Calculated properties

We ran transition-state theory on ωB97M(2)//PBE0-D3(BJ) on the gas-phase reaction HfCp(OtBu)3 → HfCp(OH)(OtBu)2 + Me2C=CH2 (remark: not checked against measurements) and found that its log10 of the high-pressure rate constant in s⁻¹ (200 °C) is -15.1, its log10 of the high-pressure rate constant in s⁻¹ (300 °C) is -10.2 and its log10 of the high-pressure rate constant in s⁻¹ (400 °C) is -6.8. We ran transition-state theory on r2SCAN-D4//PBE0-D3(BJ) on the gas-phase reaction InH2(hmds) → InH + SiMe3(NHSiMe3) (hmds: bis(trimethylsilyl)amido) (remark: not checked against measurements) and found that its log10 of the high-pressure rate constant in s⁻¹ (200 °C) is -5.2, its log10 of the high-pressure rate constant in s⁻¹ (300 °C) is -2.0 and its log10 of the high-pressure rate constant in s⁻¹ (400 °C) is 0.3.